With HSE06 on r2SCAN+rVV10 geometries, we obtain for a free-standing (111) film of 3 cation layers cut from monoclinic (P21/c) HfO2 (in-plane lattice relaxed, with areas as cut, bare) (remark: not checked against measurements; the k-mesh can miss a band edge) an electron affinity (from the bulk band edge, mean of both faces) of 2.41 eV.

Calculations on a substrate-free Hf₀.₅Zr₀.₅O₂ film 6 cation layers thick, cut parallel to the (110) plane of the tetragonal P42/nmc crystal (indexing cell: 3.6 × 3.6 × 5.2 Å, cation order: alternating Hf/Zr planes, H₂O coverage: 2 per 26 Å² cell on each face) with one-shot HSE06 on r2SCAN+rVV10 orbitals and geometries (remark: not checked against measurements; it may have no barrier to the lower form; sensitive to the arrangement of H; only metastable; the k-mesh can miss a band edge) yield an electron affinity (from the bulk band edge, mean of both faces) of 0.72 eV.